Calculated properties

| formula | symmetry | case | method | remark | result |
|---|---|---|---|---|---|
| C49 zirconium disilicide(001) surface | - | slab thickness = 3.7 Å | SevenNet-0 (machine-learned potential) | - | surface energy σ 1.77 J m-2 |
| ScNaSi2O6(001) surface | C2/c, #15 | slab thickness = 10.3 Å | PBEsol | - | mean nearest-neighbour distance 1.703 Å; distance between the top and bottom atomic planes of the slab 9.913 Å; shortest interatomic distance 1.560 Å |
| dicopper antimonide (Cu2Sb) | - | film with its surfaces parallel to the (001) planes, about 12 Å thick, with lead in place of the outermost antimony | PBEsol | - | work function φ 4.08 eV |
| NbTaTe8(100) surface | P422, #89 | slab thickness = 19.4 Å | PBEsol | - | calculated E_gap 0.00 eV |
| Al2NiRu | P4/mmm, #123 | Cu_Ru center, 1-in-8 replacement | PBEsol | doubtful: it includes the strain energy of another functional's geometry | ΔE_sub 0.85 eV |
| aluminum nitride (AlN) | - | (11-20) facet, slab thickness = 9.4 Å | PET-OMAD-S (machine-learned potential) | - | surface energy σ 2.37 J m-2 |
| NiPd2Co | Pmm2, #25 | - | PBEsol | - | a 2.636 Å; unit cell dimension b 3.607 Å; unit-cell edge length c 5.326 Å; D_calc 10.84 g/cm³; mean nearest-neighbour distance 2.502 Å; shortest interatomic distance 2.498 Å |
| WGeSi | I4mm | (100) surface, 8.1 Å film | LDA | - | work function φ 5.06 eV |
| TiLaSi2 | Pmn2_1, #31 | - | PBE | - | density of electronic states g(E) within roughly 0.2 eV on either side of the Fermi level 0.708 states/eV per atom |
| NbTaSc2O8 | P2, #3 | - | SevenNet-0 (machine-learned potential) | - | speed of sound (shear waves, polycrystal) 3.276 km s⁻¹; θD from the mean sound velocity 477.6 K |
| Sn2NiPd(100) surface | Pmn2_1, #31 | slab thickness = 3.9 Å | PBEsol | - | work function φ 4.47 eV |
| ZrHfSe3Te | P3m1, #156 | Hf_Zr^0 center, 24-site supercell | rev-vdW-DF2 | - | density of electronic states g(E) within roughly 0.4 eV on either side of the Fermi level 0.204 states/eV per atom |